First-principles data

With DFT (r2SCAN), we obtain for VNi5 (space group C2/m) (under uniaxial strain of +1% in the [001] direction) a lowest optical phonon at the zone centre (negative if imaginary) of 181.1 cm⁻¹.